First-principles data

Hf₂Nb₃N₅ [I4/mmm, no. 139] / SevenNet-0 (machine-learned potential) / formation enthalpy: -1.34 eV per atom
Ga₂SeS [P6₃mc, no. 186] / BLYP+D3(BJ) / hole effective mass (harmonic mean over directions): 0.226 m_0
aluminum (Al) / revPBE / density of electronic states g(E) within roughly 0.2 eV on either side of the Fermi level: 0.413 states/eV per atom / mean Fermi velocity ⟨vF⟩: 14.16 10⁵ m/s
Sc₂BiFeO₆ [Cm, no. 8], +2% biaxial strain in the (001) plane / PBE+U / magnetic moment per atom: 0.50 Bohr magnetons per atom
Cu₃TeS₃Cl [R3m, no. 160], +3% biaxial strain in the (0001) plane, other dimensions held / DFT (PBEsol) / calculated band gap: 0.54 eV
Ti6AlSiC4 [P-6m2] / DFT (PBEsol) / mean atomic volume: 12.1 Å3/atom
Ga₄P₂AsSb [R3m, no. 160] / MACE-MPA-0 (machine-learned potential) / mean atomic volume: 23.6 Å3/atom
HfW₂S₃Se₃, free-standing 2D crystal / r2SCAN meta-GGA (remark: doubtful) / IP: 5.86 eV